According to HSE06 hybrid DFT, La3CuSiS7 in P63 has a computed minimum direct band gap of 2.83 eV, a crystallographic density D$_{x}$ of 4.51 g/cc and an E$_{hull}$ (compound itself excluded from the hull) of -51 meV/atom.

According to HSE06 hybrid DFT, BBaS$_{3}$ in P1 has a computed minimum direct band gap of 2.53 eV.

At the HSE06 hybrid DFT level, NdO$_{6}$RuSr$_{2}$ in Pc (remark: 4f levels left out) shows a computed minimum direct band gap of 2.98 eV.

According to HSE06 hybrid DFT, HgTe$_{3}$Zn$_{2}$ in Cc has a computed minimum direct band gap of 1.44 eV.

At the HSE06 hybrid DFT level, O$_{8}$SiZr$_{3}$ in I-42m shows a computed minimum direct band gap of 5.86 eV.

According to r2SCAN meta-GGA, Ni$_{6}$O$_{7}$ in P-1 has a computed minimum direct band gap of 0.31 eV.

According to HSE06 hybrid DFT, Ge$_{3}$SeTe$_{2}$ in P-3m1 has a computed minimum direct band gap of 0.42 eV.

At the HSE06 hybrid DFT level, tetragonal GeS$_{2}$ in I-42d shows a computed minimum direct band gap of 3.83 eV and a computed band gap with SOC of 3.57 eV. As measured, GeS2 (amorphous, glass) has an optical gap of 3.2 eV (approximate).